Simulation summary

Task: estimate the HSE result for Ga replacing As near the interface of Al2O3 on As-terminated GaAs(001) (1.5 Å into the GaAs from interface 2, the lower As-terminated (001) face of GaAs against Al2O3, at a site bonded to 1 Al + 1 As + 2 Ga) (remark: one site in one model; this method missed its lab check).
Answer: vertical trap level above EV of GaAs, charge state -1 → -2 1.18 eV, E_relax after vertical transition (-1 → -2) 0.32 eV, vertical trap level above EV of GaAs, charge state -2 → -1 0.57 eV, E_relax after vertical transition (-2 → -1) 0.30 eV and mass-weighted structural difference between the equilibrium geometries in charge states -1 and -2 3.5 amu^½ Å

Task: estimate the HSE result for an H interstitial near where pseudomorphic In0.5Ga0.5P meets the (001) face of GaAs (d = 5.3 Å from interface 1 into In0.5Ga0.5P, 1 P bond(s) for q = +1, 1 Ga bond(s) for q = -1) (remark: one site in one model; a metastable level; its depth differs with its charge; this method missed its lab check; includes rebonding).
Answer: vertical trap level above EV of GaAs, charge state +1 → 0 1.51 eV, E_relax after vertical transition (+1 → 0) 0.33 eV, vertical trap level above EV of GaAs, charge state 0 → +1 0.50 eV, E_relax after vertical transition (0 → +1) 0.69 eV and mass-weighted structural difference between the equilibrium geometries in charge states +1 and 0 7.7 amu^½ Å

Task: estimate the HSE result for H_i near HfO2/Ga-terminated GaAs(001) (0.1 Å into the amorphous HfO2 from interface 2, the lower cation-terminated (001) face of GaAs against HfO2, bonded to 1 O at charge +1, bonded to 1 Ga + 1 Hf at charge -1) (remark: one site in one model; a metastable level; the H stays a proton, with its electrons on the stack's own atoms; this method missed its lab check; includes rebonding).
Answer: vertical trap level above EV of GaAs, charge state 0 → -1 1.56 eV, E_relax after vertical transition (0 → -1) 0.98 eV and mass-weighted structural difference between the equilibrium geometries in charge states 0 and -1 14.1 amu^½ Å